BiInTe₂(112̄0) surface (R3m), 11.0 Å film by TASK -> ionisation energy 4.38 eV
BaPdCl4 (Pbcn), Ga substituting for Pd, 1 in 4 by r2SCAN+D3(BJ)-ATM -> energy of substitution -0.56 eV
Ba₂NiPt(112̄0) surface (R3m), 6.5 Å film by optPBE-vdW (remark: doubtful: it includes the strain energy of another functional's geometry) -> surface formation energy 0.65 J m⁻²
AgCdLiS₂Se₂Si (P1) by PBEsol -> median optical excitation energy 5.229 eV, excess enthalpy over a mechanical mixture of I4̄ AgLiCdSiS₄ and I4̄ AgLiCdSiSe₄ 0.920 meV per atom
Ni₄PdS₈(001) surface (F4̄3m), 14.2 Å film by r2SCAN -> density of states within about 0.2 eV of the Fermi energy 0.490 states/eV per atom
CdHK₂Sb(010) surface (P2₁/m), 9.6 Å film by HSE06 -> calculated energy gap 1.92 eV
AlMo₄Nb₅ (P4/mmm) by r2SCAN -> density of states within about 0.4 eV of the Fermi energy 0.627 states/eV per atom
Ti13Mo13Si2C24 (P1), middle pair by r2SCAN -> shortest Si···Si pair distance d_min 2.955 Å